First-principles data

1. VTa$_{5}$ in P4/mmm, tetragonal, -1.5% uniaxial strain along [110]: PET-OMat-S (machine-learned potential) (remark: without LO-TO splitting) top zone-centre optical mode 194 cm-1
2. Al$_{3}$In$_{2}$P$_{5}$ in I$\bar{4}$m2, tetragonal, at 1 GPa: DFT-PBEsol (remark: without LO-TO splitting) top zone-centre optical mode 446 cm-1
3. Sn$_{2}$CdMg$_{2}$Te$_{5}$ in R3m, rhombohedral, on the lattice of Mg2CdZn2Te5: DFT-PBEsol (remark: without LO-TO splitting) top zone-centre optical mode 334 cm-1
4. BePbZn2S4 in I-42m: DFT-HSE06 (remark: without LO-TO splitting) top zone-centre optical mode 511 cm-1
5. BaLi$_{4}$Sb$_{2}$ in R$\bar{3}$m, rhombohedral: DFT-PBEsol (remark: without LO-TO splitting) top zone-centre optical mode 374 cm-1
6. VNa$_{2}$KO$_{4}$ in I$\bar{4}$2m, tetragonal, at 7.5 GPa: DFT-PBEsol (remark: without LO-TO splitting) top zone-centre optical mode 842 cm-1
7. CdN$_{2}$ in P6/mmm, hexagonal: DFT-PBEsol (remark: without LO-TO splitting) top zone-centre optical mode 2265 cm-1
8. Bi$_{2}$Ca$_{2}$Ba$_{3}$O$_{2}$ in P$\bar{4}$m2, tetragonal, on the lattice of Sr3Ca2Bi2O2: HSE12s (remark: without LO-TO splitting) top zone-centre optical mode 400 cm-1
9. Pd$_{2}$VAl in P4/mmm, tetragonal: DFT-PBEsol (remark: without LO-TO splitting) top zone-centre optical mode 317 cm-1
10. Ti2W in I4/mmm, -3% biaxial strain in the (001) plane: DFT-r2SCAN (remark: without LO-TO splitting) top zone-centre optical mode 275 cm-1
11. Ti$_{4}$C in I4$_{1}$/amd, tetragonal: PET-OMat-S (machine-learned potential) (remark: without LO-TO splitting) top zone-centre optical mode 530 cm-1
12. tetrapalladium sulfide in P$\bar{4}$2$_{1}$c, tetragonal, +3.6% uniaxial strain along [100]: DFT-PBEsol (remark: without LO-TO splitting) top zone-centre optical mode 319 cm-1
13. Rh$_{2}$LaSi$_{2}$N in I4/mmm, tetragonal: DFT-PBEsol (remark: without LO-TO splitting) top zone-centre optical mode 976 cm-1
14. GaV$_{2}$C MAX phase: DFT-r2SCAN (remark: without LO-TO splitting) top zone-centre optical mode 700 cm-1
15. BaNa$_{2}$O$_{2}$ in P$\bar{3}$m1, trigonal: MACE-MPA-0 (machine-learned potential) (remark: without LO-TO splitting) top zone-centre optical mode 353 cm-1
16. bromine monochloride in Cmcm, orthorhombic, +0.5% biaxial strain in the (100) plane: PBEsol+D4 (remark: doubtful: it relaxed to a cell whose proportions differ from the given one's by over 8%; without LO-TO splitting) top zone-centre optical mode 283 cm-1